Task: estimate the r2SCAN result for AsMoTe<sub>2</sub> [P-3m1, trigonal].
Answer: m<sub>e</sub>* 0.90 m_e

Task: estimate the r2SCAN result for AlHO<sub>2</sub>Sr [P4/mmm, tetragonal].
Answer: total magnetic moment per atom 0.00 μB per atom

Task: estimate the r2SCAN result for H<sub>2</sub>Ta [Fm-3m, cubic].
Answer: density 13.25 g/cc, ΔE vs. competing phases 46 meV/atom, cohesive energy (E<sub>coh</sub>) 4.30 eV/atom and density of states at the Fermi energy 0.35 per eV per atom

Q: What does HSE06 give for BiBr [C2/m]?
A: The computed direct band gap is 1.15 eV.

Task: estimate the r2SCAN result for CaPtSi<sub>3</sub> [Cmmm, orthorhombic].
Answer: density 5.75 g/cc, ΔE vs. competing phases 66 meV/atom, cohesive energy (E<sub>coh</sub>) 4.98 eV/atom and density of states at the Fermi energy 0.30 per eV per atom

Task: estimate the phonons alone in PBEsol, at 300 K result for Cu<sub>3</sub>LiZn<sub>2</sub> [P-3m1, trigonal].
Answer: electron mean free path at room temperature 14.0 nm

Q: What does r2SCAN give for Lu<sub>6</sub>Os<sub>3</sub>Y [P4/mmm, tetragonal]?
A: The V/N is 24.0 A^3/atom.

Task: estimate the anisotropic Eliashberg theory in PBEsol result for ordered Ta<sub>0.5</sub>Nb<sub>0.5</sub> [Pm-3m, cubic].
Answer: anisotropic Eliashberg T<sub>c</sub> 10.9 K

Task: estimate the r2SCAN+rVV10 result for CrB-type AlHf [Cmcm, orthorhombic].
Answer: density 9.15 g/cc, ΔE vs. competing phases 22 meV/atom, cohesive energy (E<sub>coh</sub>) 5.67 eV/atom and density of states at the Fermi energy 0.50 per eV per atom
Measurements on AlHf (Cmcm) find a density of 9.042 g/cm³ (X-ray).

Q: What does r2SCAN give for La4NpS5 [I4/m]?
A: The V/N is 25.0 A^3/atom.

Q: What does r2SCAN+rVV10, averaged at 300 K give for ZrTe2Br2 [C2/m]?
A: The mean hole effective mass m<sub>h</sub>* is 0.92 m_e.

Q: What does r2SCAN give for AuPt [R-3m, rhombohedral]?
A: The V/N is 16.3 A^3/atom.